Simulation summary

crystal	symmetry	system	measured	functional	calculated E_gap [eV]
3R beta-CuCNS	R3m	-	optical gap = 3.6 eV (β, p-type, absorption edge at 345 nm, diffuse reflectance)	hybrid DFT (HSE06)	3.42
TiIrCuIn	F-43m	+1.6% biaxial strain in the (111) plane	-	DFT (r2SCAN)	0.00
Hf7ZrC2N2	Pmm2	-	-	hybrid DFT (HSE06)	0.00
La3Ag2NiGa2Sn	Amm2, orthorhombic	-	-	hybrid DFT (HSE06)	0.00